Simulation summary

formula	case	theory	remark	result
non-crystalline In–Ga–Zn oxide with [In]:[Ga]:[Zn] = 4:1:1	O atom (bonded to 4 In at 2.10 to 2.24 Å), pristine, quenched model 2	DFT-r2SCAN	such values missed their lab check; a learned potential made the glass	oxygen-17 quadrupolar coupling C_Q -1.96 MHz; quadrupole asymmetry parameter η 0.36
non-crystalline In–Ga–Zn oxide with [In]:[Ga]:[Zn] = 2:1:1	O atom (bonded to 1 In, 1 Ga and 1 Zn; 2.46 Å from the defect) at an O vacancy holding two H (charge +2; as one H on metal and a hydroxyl; the missing O was bonded to 3 In and 1 Zn; nearest metals Zn at 1.8 Å, In at 2.1 Å, In at 2.4 Å, In at 2.4 Å and Ga at 3.8 Å)	LAK on r2SCAN geometries	such values missed their lab check; a learned potential made the glass	oxygen-17 quadrupolar coupling C_Q 4.83 MHz
amorphous InGaZnO4	O atom (bonded to 1 In, 1 Ga and 2 Zn; 3.01 Å from the defect) at an O vacancy (charge +2; the missing O was bonded to 1 In, 1 Ga and 1 Zn; nearest metals Ga at 2.3 Å, In at 2.5 Å, Zn at 2.7 Å, Ga at 2.7 Å and Ga at 3.2 Å)	LAK on r2SCAN geometries	such values missed their lab check; a learned potential made the glass	oxygen-17 quadrupolar coupling C_Q -2.97 MHz
amorphous In-Ga-Zn oxide (In:Ga:Zn = 1:1:4)	O atom (neighbours Zn at 1.93 Å (which has 4 O), Zn at 1.96 Å (4 O), Zn at 1.98 Å (3 O), Zn at 2.01 Å (4 O); 2.6 Å from the defect) at an O vacancy holding one H (charge +1; as H on metal; the missing O was bonded to 1 In and 3 Zn; nearest metals Zn at 1.7 Å, Zn at 1.9 Å, In at 2.2 Å, Zn at 2.5 Å and Ga at 3.6 Å)	DFT-r2SCAN	such values missed their lab check; a learned potential made the glass	oxygen-17 quadrupolar coupling C_Q 1.67 MHz; quadrupole asymmetry parameter η 0.23
non-crystalline In–Ga–Zn oxide with [In]:[Ga]:[Zn] = 2:1:2	O atom (bonded to 1 In, 1 Ga and 2 Zn; 2.85 Å from the defect) at an O vacancy holding one H (charge +1; as H on metal; the missing O was bonded to 1 In, 1 Ga and 1 Zn; nearest metals Ga at 1.6 Å, Zn at 2.0 Å, In at 2.4 Å, Zn at 3.5 Å and Zn at 3.7 Å)	HSE06 on r2SCAN geometries	such values missed their lab check; a learned potential made the glass	oxygen-17 quadrupolar coupling C_Q -3.18 MHz
non-crystalline In–Ga–Zn oxide with [In]:[Ga]:[Zn] = 2:2:1	O atom (bonded to 2 In and 1 Ga; 3.90 Å from the defect) at interstitial H (charge -1; as H on metal; nearest metals Ga at 1.6 Å, In at 1.9 Å, Ga at 2.7 Å, Zn at 3.1 Å and Ga at 3.2 Å)	DFT-r2SCAN	such values missed their lab check; a learned potential made the glass; usually not the lowest form at this charge	oxygen-17 quadrupolar coupling C_Q 3.74 MHz; quadrupole asymmetry parameter η 0.81
amorphous Ga2O3	O atom (bonded to 3 Ga; 3.90 Å from the defect) at interstitial H (charge -1; as a hydroxyl; nearest metals Ga at 2.4 Å, Ga at 2.4 Å, Ga at 2.8 Å, Ga at 3.2 Å and Ga at 3.4 Å)	HSE06 on r2SCAN geometries	such values missed their lab check; a learned potential made the glass; metals trap two of the electrons, and in HSE06 such forms are almost never as stable as charge +1; includes a lasting rearrangement of the glass	oxygen-17 quadrupolar coupling C_Q 5.16 MHz
amorphous In-Ga-Zn oxide (In:Ga:Zn = 1:3:2)	O atom (bonded to 1 In and 2 Ga; 2.99 Å from the defect) at interstitial H (charge -1; as H on metal; nearest metals Zn at 1.8 Å, In at 1.9 Å, Ga at 2.7 Å, In at 3.2 Å and Ga at 3.2 Å)	HSE06 on r2SCAN geometries	such values missed their lab check; a learned potential made the glass; usually not the lowest form at this charge	oxygen-17 quadrupolar coupling C_Q 5.65 MHz
amorphous In-Zn oxide (In:Zn = 1:3)	O atom (neighbours Zn at 1.88 Å (which has 4 O), Zn at 2.02 Å (5 O), Zn at 2.06 Å (4 O), In at 2.32 Å (4 O); 3.4 Å from the defect) at an O vacancy (charge 0; the missing O was bonded to 1 In and 3 Zn; nearest metals Zn at 1.7 Å, In at 1.9 Å, Zn at 1.9 Å, Zn at 2.2 Å and Zn at 3.0 Å)	DFT-r2SCAN	such values missed their lab check; a learned potential made the glass; it may ionize in a larger cell	oxygen-17 quadrupolar coupling C_Q -2.83 MHz; quadrupole asymmetry parameter η 0.54
non-crystalline In–Ga–Zn oxide with [In]:[Ga]:[Zn] = 3:1:2	O atom (bonded to 2 In, 1 Ga and 1 Zn; 3.93 Å from the defect) at an O vacancy (charge 0; the missing O was bonded to 2 In, 1 Ga and 1 Zn; nearest metals Ga at 1.5 Å, In at 1.9 Å, Zn at 2.0 Å, In at 2.6 Å and Ga at 3.0 Å)	HSE06 on r2SCAN geometries	such values missed their lab check; a learned potential made the glass	oxygen-17 quadrupolar coupling C_Q 1.56 MHz
amorphous In-Ga-Zn oxide (In:Ga:Zn = 4:2:3)	O atom (bonded to 2 In and 1 Ga; 2.89 Å from the defect) at an O vacancy holding one H (charge -1; as H on metal; the missing O was bonded to 3 In; nearest metals In at 1.7 Å, In at 2.1 Å, In at 2.3 Å, Ga at 3.0 Å and Zn at 3.1 Å)	HSE06 on r2SCAN geometries	such values missed their lab check; a learned potential made the glass; it may ionize in a larger cell; metals trap two of the electrons, and in HSE06 such forms are almost never as stable as charge +1	oxygen-17 quadrupolar coupling C_Q 5.66 MHz
amorphous indium gallium oxide with an atomic In:Ga ratio of 1:1	O atom (bonded to 3 In and 1 Ga; 3.84 Å from the defect) at interstitial H (charge -1; as a hydroxyl; nearest metals Ga at 2.4 Å, Ga at 2.5 Å, In at 2.7 Å, In at 2.7 Å and Ga at 2.7 Å)	LAK on r2SCAN geometries	such values missed their lab check; a learned potential made the glass; metals trap two of the electrons, and in HSE06 such forms are almost never as stable as charge +1; includes a lasting rearrangement of the glass	oxygen-17 quadrupolar coupling C_Q -2.25 MHz
non-crystalline In–Ga–Zn oxide with [In]:[Ga]:[Zn] = 2:1:3	O atom (bonded to 2 In and 2 Zn; 2.81 Å from the defect) at interstitial H (charge -1; as a hydroxyl; nearest metals In at 2.5 Å, Zn at 2.7 Å, In at 2.8 Å, In at 2.8 Å and In at 3.1 Å)	DFT-r2SCAN	such values missed their lab check; a learned potential made the glass; it may ionize in a larger cell; metals trap two of the electrons, and in HSE06 such forms are almost never as stable as charge +1; includes a lasting rearrangement of the glass	oxygen-17 quadrupolar coupling C_Q 1.08 MHz; quadrupole asymmetry parameter η 0.84
amorphous In-Ga-Zn oxide (In:Ga:Zn = 1:1:2)	O atom (bonded to 2 In and 2 Zn at 1.95 to 2.14 Å), defect-free, quenched sample 5	r2SCAN with semicore states	such values missed their lab check; a learned potential made the glass	oxygen-17 quadrupolar coupling C_Q -3.38 MHz
amorphous gallium zinc oxide with an atomic Ga:Zn ratio of 1:5	O atom (bonded to 1 Ga and 2 Zn at 1.81 to 2.01 Å), pristine, quenched model 2	HSE06 on r2SCAN geometries	such values missed their lab check; a learned potential made the glass	oxygen-17 quadrupolar coupling C_Q 4.76 MHz